Relaxed structures from a DFT study of these cases:
- an O vacancy with added H near the interface of HfO2 on Si(001)
- an O vacancy near the interface of HfO2 on Si(001)

They can include metastable forms and reference structures, such as a clean host or a free molecule. Learned potentials proposed many of the starting structures, and made any amorphous part.

A periodic cell (H5Hf39O89Si104, charge +3), relaxed in r2SCAN:
237
Lattice="10.8885 0 0 0 10.8885 0 -0.3885 -0.5417 31.6355" pbc="T T T"
O 1.294 9.349 0.115
O 1.211 4.156 0.22
Si 7.621 8.342 0.378
Si 0.143 10.491 0.419
Si 5.319 10.662 0.404
Si 2.397 3.057 0.55
Si 7.428 3.162 0.707
Si 5.816 4.959 0.718
Si 10.877 5.175 0.654
Si 2.354 8.218 0.662
Si 1.225 1.31 1.689
Si 9.301 9.468 1.675
Si 6.511 1.312 1.794
Si 9.3 4.004 1.901
Si 3.961 4.103 1.921
Si 6.681 6.775 1.894
Si 3.896 9.48 1.868
Si 1.129 6.742 1.962
Si 7.99 -0.028 3.088
Si 10.715 2.598 3.145
Si 2.544 0.011 3.173
Si 5.269 8.116 3.216
Si 10.612 8.148 3.186
Si 5.21 2.643 3.256
Si 2.579 5.443 3.266
Si 8.052 5.454 3.278
Si 9.337 1.294 4.524
Si 1.183 4.016 4.524
Si 6.623 4.049 4.55
Si 1.144 9.518 4.505
Si 6.652 9.512 4.515
Si 3.872 1.313 4.616
Si 3.904 6.802 4.617
Si 9.375 6.797 4.64
Si 5.286 -0.041 5.909
Si 10.69 -0.039 5.906
Si 2.523 2.696 5.941
Si 7.999 2.686 5.891
Si 5.27 5.409 5.932
Si 10.754 5.403 5.92
Si 2.512 8.172 5.907
Si 7.982 8.166 5.929
Si 1.155 1.331 7.271
Si 6.637 1.333 7.276
Si 3.902 4.057 7.299
Si 9.362 4.052 7.251
Si 1.201 6.78 7.295
Si 6.631 6.792 7.273
Si 3.901 9.506 7.261
Si 9.349 9.504 7.299
Si 2.543 -0.016 8.608
Si 5.278 2.693 8.647
Si 10.711 2.709 8.629
Si 8.013 5.43 8.602
Si 5.254 8.141 8.62
Si 7.993 -0.019 8.656
Si 2.562 5.431 8.669
Si 10.713 8.139 8.65
Si 3.88 1.334 9.99
Si 9.363 1.362 9.996
Si 1.179 4.059 10.01
Si 6.661 4.088 9.971
Si 3.94 6.79 10.022
Si 9.358 6.763 10.006
Si 1.21 9.511 9.987
Si 6.603 9.497 9.993
Si -0.136 0.012 11.331
Si 5.232 -0.024 11.347
Si 8.03 2.76 11.34
Si 7.947 8.099 11.335
Si 2.542 2.703 11.372
Si 5.311 5.417 11.366
Si 10.732 5.426 11.388
Si 2.575 8.162 11.358
Si 6.579 1.434 12.604
Si 9.342 9.508 12.57
Si 3.931 4.062 12.71
Si 1.257 6.778 12.719
Si 1.19 1.362 12.772
Si 9.382 4.082 12.783
Si 6.64 6.743 12.792
Si 3.905 9.504 12.768
Si 7.961 0.043 13.802
Si 10.7 8.17 13.923
Si 2.564 0.016 14.137
Si 5.281 2.732 14.095
Si 2.658 5.425 14.122
Si 5.238 8.096 14.128
Si -0.111 2.764 14.175
Si 8.016 5.39 14.196
Si 6.671 9.594 15.19
Si 9.217 1.355 15.254
Si 9.507 6.783 15.395
Si 1.156 9.465 15.353
Si 3.965 1.357 15.521
Si 6.604 4.034 15.586
Si 1.33 4.115 15.583
Si 3.961 6.752 15.653
Si 8.198 8.385 16.411
Si 10.384 -0.215 16.45
Si 2.022 7.698 16.616
Si 5.494 0.03 16.73
Si 0.381 5.936 16.741
Si 7.661 2.288 16.768
Si 2.988 2.996 16.921
Si 5.203 5.228 17.114
O 9.276 9.532 17.161
O 6.602 1.113 17.341
O 7.213 7.748 17.514
O 4.088 4.059 17.681
O 10.63 0.555 17.915
H 8.352 2.838 17.961
H 2.174 8.249 18.001
O 4.798 9.999 17.977
O 0.054 5.539 18.29
O 2.545 2.309 18.388
O 5.891 5.783 18.517
Hf 5.989 8.136 18.986
Hf 9.292 10.314 19.164
O 7.435 9.581 19.337
Hf 0.976 1.402 19.395
O 1.53 10.248 19.435
O 3.867 7.662 19.498
Hf 3.418 9.596 19.542
O 8.274 1.026 19.797
O 10.641 2.914 19.811
O 8.701 6.327 19.933
O 5.506 2.076 20.028
Hf 10.168 4.919 19.968
Hf 3.721 3.229 20.143
O 10.007 8.827 20.254
Hf 6.91 5.28 20.407
O 8.4 3.864 20.488
O 2.382 4.617 20.52
O 5.212 9.652 20.494
Hf 6.575 0.278 20.688
O 6.605 7.334 20.697
O 10.53 0.451 20.764
H 6.021 2.479 20.764
O 2.271 1.859 20.909
O 4.88 4.886 20.852
Hf 3.213 6.538 21.144
Hf 9.192 2.105 21.319
Hf 8.51 7.887 21.32
O 1.503 7.67 21.521
Hf 0.772 9.619 21.476
O 2.861 10.101 21.483
O 0.323 5.29 21.61
O 7.568 9.857 21.892
O 7.285 1.839 22.013
O 3.946 2.938 22.231
O 4.429 7.552 22.263
Hf 1.653 3.807 22.424
O 6.859 5.144 22.415
O 5.241 0.336 22.514
O 9.134 6.359 22.494
O -0.238 2.824 22.563
Hf 3.234 0.81 22.714
O 10.097 8.718 22.79
O 3.046 5.428 22.929
Hf 5.602 9.002 22.872
Hf 0.183 6.756 23.078
Hf 5.044 4.535 23.187
O 1.022 -0.304 23.258
O 7.4 7.981 23.3
O 9.14 0.753 23.403
O 1.996 2.17 23.625
Hf 8.563 9.745 23.836
Hf 6.817 1.478 24.014
Hf 0.159 1.432 24.101
O 0.904 5.001 24.082
Hf 7.835 5.989 24.099
O 6.149 3.278 24.172
O 1.665 7.69 24.328
O 3.33 -0.311 24.418
O 6.643 10.348 24.43
O 5.736 5.982 24.551
O 4.939 8.568 24.758
O 9.972 6.638 24.874
Hf 2.673 5.962 25.019
O 3.719 4.194 25.091
O 8.569 4.412 25.227
Hf 1.664 9.546 25.294
O 5.092 1.403 25.49
O 0.261 2.832 25.522
O 7.948 1.492 25.744
O 8.879 9.609 25.749
O 0.74 0.383 25.78
Hf 10.542 4.777 25.819
O 7.678 7.064 25.861
Hf 4.792 10.321 25.9
Hf 5.698 7.26 26.158
Hf 4.342 2.952 26.502
O 3.682 6.849 26.514
O 1.45 5.653 26.572
Hf 9.455 7.746 26.643
O 0.369 8.688 26.701
O 3.07 9.532 26.763
Hf 7.815 3.246 26.87
O 5.956 4.115 26.871
O 6.207 9.193 27.03
O 9.804 3.373 27.348
Hf 8.017 -0.162 27.379
Hf 0.488 1.812 27.382
O 2.486 2.691 27.386
O 9.913 5.968 27.532
O 4.518 0.351 27.908
O 9.829 0.493 27.869
O 7.127 1.66 28.05
O 6.138 6.703 28.121
Hf 2.402 6.681 28.2
O 8.936 8.897 28.245
O 1.447 0.226 28.543
O 7.846 4.288 28.737
O 3.704 5.237 28.663
O 4.758 2.918 28.774
Hf -0.061 9.739 28.766
Hf 3.133 9.948 28.824
Hf 5.876 4.847 28.897
O 1.63 8.491 28.995
O 0.52 2.962 29.112
Hf 10.099 4.607 29.062
O 4.284 8.329 29.137
O 6.914 -0.499 29.196
Hf 2.484 3.616 29.219
O 1.221 5.371 29.202
Hf 6.292 8.437 29.24
Hf 5.656 1.149 29.321
O 7.462 7.318 30.473
O 10.199 10.31 30.535
O 4.389 -0.131 30.568
O 2.788 2.384 30.748
H 7.212 2.293 30.842
O 5.368 4.861 30.787
O 9.772 5.129 30.921
H 2.619 7.007 31.13
O 6.026 8.95 31.514

A periodic cell (H5Hf39O89Si104, charge +3), relaxed in r2SCAN:
237
Lattice="10.8885 0 0 0 10.8885 0 -0.3885 -0.5417 31.6355" pbc="T T T"
O 1.313 9.358 0.158
O 1.176 4.152 0.279
Si 7.625 8.387 0.372
Si 0.145 10.489 0.39
Si 5.344 10.712 0.413
Si 2.394 3.082 0.531
Si 10.853 5.196 0.641
Si 7.437 3.184 0.715
Si 5.819 4.977 0.708
Si 2.378 8.224 0.668
Si 1.221 1.323 1.666
Si 9.309 9.487 1.682
Si 6.519 1.347 1.822
Si 9.285 4.032 1.913
Si 3.963 4.116 1.918
Si 6.682 6.801 1.884
Si 3.911 9.506 1.863
Si 1.126 6.756 1.954
Si 7.993 -0.008 3.096
Si 10.711 2.612 3.132
Si 2.535 0.026 3.16
Si 5.267 8.135 3.213
Si 10.609 8.164 3.186
Si 5.205 2.67 3.271
Si 2.567 5.452 3.26
Si 8.035 5.481 3.284
Si 9.346 1.304 4.52
Si 1.18 4.017 4.512
Si 1.149 9.524 4.496
Si 6.656 9.521 4.51
Si 3.867 1.318 4.606
Si 6.623 4.064 4.558
Si 3.907 6.806 4.601
Si 9.376 6.808 4.636
Si 5.279 -0.034 5.911
Si 10.688 -0.033 5.915
Si 2.514 2.701 5.942
Si 7.996 2.693 5.9
Si 5.26 5.424 5.944
Si 10.747 5.405 5.92
Si 2.506 8.176 5.909
Si 7.976 8.177 5.935
Si 1.164 1.324 7.268
Si 6.641 1.327 7.27
Si 9.37 4.047 7.25
Si 3.901 4.05 7.29
Si 1.204 6.77 7.285
Si 6.636 6.792 7.271
Si 3.908 9.495 7.253
Si 9.352 9.499 7.297
Si 2.544 -0.026 8.62
Si 10.711 2.703 8.642
Si 8.011 5.428 8.612
Si 5.252 8.137 8.637
Si 7.986 -0.023 8.673
Si 5.273 2.69 8.654
Si 2.555 5.421 8.682
Si 10.71 8.13 8.661
Si 3.89 1.318 9.989
Si 9.37 1.346 9.997
Si 1.189 4.037 10.017
Si 6.66 4.078 9.963
Si 9.364 6.747 10.008
Si 3.94 6.771 10.02
Si 1.215 9.491 9.981
Si 6.606 9.483 10.002
Si -0.131 -0.008 11.343
Si 8.024 2.751 11.348
Si 5.228 -0.038 11.378
Si 2.547 2.675 11.4
Si 5.307 5.4 11.382
Si 10.729 5.405 11.409
Si 2.565 8.142 11.373
Si 7.949 8.088 11.361
Si 6.586 1.422 12.607
Si 9.364 9.482 12.579
Si 3.944 4.031 12.716
Si 1.258 6.746 12.726
Si 1.198 1.32 12.787
Si 9.38 4.053 12.787
Si 6.636 6.726 12.798
Si 3.888 9.482 12.775
Si 7.99 0.041 13.823
Si 10.7 8.14 13.963
Si 5.288 2.702 14.133
Si 2.655 5.393 14.133
Si 5.224 8.085 14.144
Si 2.547 -0.034 14.191
Si -0.12 2.721 14.183
Si 8.008 5.369 14.208
Si 6.666 9.603 15.15
Si 9.237 1.325 15.304
Si 9.476 6.762 15.406
Si 1.129 9.416 15.423
Si 3.964 1.319 15.53
Si 1.306 4.072 15.549
Si 6.612 4.025 15.597
Si 3.937 6.734 15.643
Si 8.111 8.349 16.437
Si 10.331 10.601 16.553
Si 0.341 5.871 16.747
Si 1.993 7.627 16.666
Si 5.534 0.011 16.752
Si 7.686 2.298 16.805
Si 2.945 2.954 16.929
Si 5.171 5.215 17.102
O 9.18 9.485 17.186
O 6.623 1.123 17.326
O 6.963 7.652 17.306
O 4.045 4.046 17.536
O 10.6 0.425 18.009
H 8.377 2.837 18.001
O 4.929 9.968 17.963
H 2.164 8.074 18.065
O -0.007 5.427 18.253
O 2.5 2.284 18.362
O 5.773 5.735 18.531
Hf 6.008 7.963 19.053
Hf 9.245 10.21 19.304
O 7.731 8.957 19.393
Hf 1.011 1.379 19.457
O 1.675 10.277 19.51
O 3.912 7.835 19.551
Hf 3.641 9.838 19.689
O 10.611 2.833 19.782
O 8.104 0.874 19.879
O 8.565 6.121 19.857
H 4.323 0.978 20.002
O 5.894 2.859 20.033
Hf 10.113 4.844 19.99
Hf 3.881 3.178 20.257
O 10.117 8.732 20.31
O 2.464 4.57 20.504
Hf 6.837 4.927 20.451
O 8.491 3.729 20.623
O 5.477 9.749 20.557
O 6.52 7.097 20.746
O 10.512 0.37 20.768
Hf 6.285 0.872 20.785
O 2.152 1.936 21.037
O 4.815 5.006 21.026
Hf 3.316 6.582 21.17
Hf 8.389 7.84 21.193
Hf 9.23 1.983 21.39
Hf 0.852 9.572 21.491
O 0.345 5.274 21.56
O 1.534 7.644 21.573
O 2.965 10.077 21.597
O 7.603 9.889 21.87
O 7.325 1.907 22.184
O 4.026 2.869 22.267
Hf 1.65 3.811 22.338
O 4.429 7.672 22.296
O 9.142 6.344 22.417
O 6.906 4.929 22.479
O 5.227 0.454 22.609
O -0.218 2.816 22.555
Hf 3.183 0.836 22.787
O 10.189 8.736 22.846
Hf 5.695 9.116 22.774
O 3.047 5.436 22.939
Hf 0.165 6.763 23.019
O 1.097 -0.238 23.244
Hf 5.029 4.518 23.243
O 7.422 7.962 23.235
O 9.242 0.748 23.372
O 2.023 2.25 23.686
Hf 8.617 9.748 23.725
Hf 7.847 5.999 24.026
Hf 0.199 1.464 24.112
Hf 6.794 1.489 24.116
O 0.877 5.027 24.062
O 1.644 7.721 24.344
O 6.017 3.254 24.398
O 6.677 10.355 24.415
O 3.307 -0.275 24.501
O 5.739 5.995 24.502
O 4.978 8.592 24.745
O 9.945 6.651 24.839
Hf 2.631 5.99 24.975
O 3.68 4.233 25.091
O 8.556 4.418 25.212
Hf 1.661 9.555 25.3
O 0.254 2.854 25.547
O 5.128 1.336 25.577
O 8.876 9.617 25.702
O 0.732 0.388 25.796
O 8.015 1.514 25.753
Hf 10.524 4.798 25.782
O 7.662 7.048 25.83
Hf 4.787 10.273 25.912
Hf 5.687 7.256 26.099
Hf 4.385 2.987 26.427
O 3.672 6.841 26.491
O 1.421 5.663 26.555
Hf 9.416 7.768 26.583
O 0.36 8.696 26.742
O 3.061 9.484 26.799
Hf 7.807 3.292 26.857
O 5.945 4.188 26.893
O 6.236 9.196 27.042
Hf 8.025 -0.137 27.319
O 2.514 2.698 27.348
Hf 0.49 1.827 27.377
O 9.786 3.387 27.362
O 9.897 5.99 27.511
O 4.499 0.329 27.935
O 9.829 0.499 27.867
O 7.096 1.694 28.001
Hf 2.348 6.683 28.135
O 6.135 6.733 28.103
O 8.904 8.902 28.215
O 1.44 0.225 28.555
O 7.83 4.319 28.743
O 3.686 5.294 28.674
Hf -0.063 9.724 28.703
O 4.741 2.953 28.766
Hf 3.13 9.94 28.83
Hf 5.865 4.893 28.879
Hf 10.101 4.631 29.027
O 1.646 8.476 29.018
O 0.54 2.983 29.099
O 6.938 -0.445 29.189
Hf 2.515 3.633 29.159
O 1.209 5.38 29.19
O 4.377 8.431 29.232
Hf 6.361 8.478 29.172
Hf 5.645 1.167 29.273
O 7.481 7.357 30.488
O 10.193 10.259 30.516
O 4.41 -0.039 30.632
O 2.783 2.44 30.747
O 5.35 4.876 30.794
H 7.271 2.302 30.875
O 9.757 5.133 30.915
H 2.645 7.003 31.153
O 6.076 9.022 31.58
